Computed values

an independent-particle absorption spectrum (r2SCAN+U, shifted to HSE06's gap) predicts that KFeMo2O8 [P-3m1, trigonal] (gap: HSE06, wavelength: 589, thickness: 500) has a computed height of the onset of absorption above the band gap of 0.15 eV, a spread of the onset of absorption between polarisations of 0.11 eV, an absorption coefficient at 589 nm of 0.00 per μm, a limiting solar efficiency of a film 500 nm thick of 0.0 %, a refractive index at 589 nm of 1.99 and a birefringence at 589 nm of 0.016.
an independent-particle absorption spectrum (r2SCAN+rVV10, shifted to HSE06's gap) gives Cu2HgI4 [I-42m] (gap: HSE06, wavelength: 1550, thickness: 500) a computed height of the onset of absorption above the band gap of 0.01 eV, a spread of the onset of absorption between polarisations of 0.00 eV, an absorption coefficient at 1550 nm of 0.00 per μm, a limiting solar efficiency of a film 500 nm thick of 29.3 %, a refractive index at 1550 nm of 2.47 and a birefringence at 1550 nm of 0.012.
an independent-particle absorption spectrum (r2SCAN, shifted to HSE06's gap) gives CaLa2Cu2O6 [I4/mmm, tetragonal] (gap: HSE06, wavelength: 589, thickness: 500) a computed height of the onset of absorption above the band gap of 0.53 eV, a refractive index at 589 nm of 2.44 and a birefringence at 589 nm of 0.489.
an independent-particle absorption spectrum (r2SCAN, shifted to HSE06's gap) predicts that CsTaCl6 [C2/c, monoclinic] (gap: HSE06, wavelength: 589, thickness: 500) has a computed height of the onset of absorption above the band gap of 0.10 eV, a refractive index at 589 nm of 1.99 and a birefringence at 589 nm of 0.016.
an independent-particle absorption spectrum (r2SCAN+rVV10, shifted to HSE06's gap) predicts that pyrargyrite Ag3SbS3 [R3c, rhombohedral] (gap: HSE06, wavelength: 589, thickness: 500) has a computed height of the onset of absorption above the band gap of 0.94 eV, a spread of the onset of absorption between polarisations of 0.22 eV, an absorption coefficient at 589 nm of 0.00 per μm, a limiting solar efficiency of a film 500 nm thick of 9.2 %, a refractive index at 589 nm of 3.27 and a birefringence at 589 nm of 0.213. Experimentally, it has a refractive index of 3.1 (pyrargyrite, at 589 nm) and a size of the birefringence of 0.2 (pyrargyrite, single crystal, at 589 nm).
an independent-particle absorption spectrum (r2SCAN, shifted to HSE06's gap) gives Cs2Hg3Te4 [Pbcn, orthorhombic] (gap: HSE06, wavelength: 589, thickness: 500) a computed height of the onset of absorption above the band gap of 0.06 eV, a refractive index at 589 nm of 3.39 and a birefringence at 589 nm of 0.353.
an independent-particle absorption spectrum (r2SCAN+rVV10, shifted to HSE06's gap) predicts that CsMgP [P4/nmm] (gap: HSE06, wavelength: 589, thickness: 500) has a computed height of the onset of absorption above the band gap of 0.25 eV, a spread of the onset of absorption between polarisations of 0.94 eV, an absorption coefficient at 589 nm of 0.23 per μm, a limiting solar efficiency of a film 500 nm thick of 13.2 %, a refractive index at 589 nm of 2.73 and a birefringence at 589 nm of 0.092.
an independent-particle absorption spectrum (r2SCAN+rVV10, shifted to G0W0's gap) predicts that Rb2Ac2SeS3 [Pm, monoclinic] (gap: G0W0, wavelength: 589, thickness: 500) has a computed height of the onset of absorption above the band gap of 0.14 eV, a spread of the onset of absorption between polarisations of 0.12 eV, an absorption coefficient at 589 nm of 0.00 per μm, a limiting solar efficiency of a film 500 nm thick of 0.0 %, a refractive index at 589 nm of 2.07 and a birefringence at 589 nm of 0.090.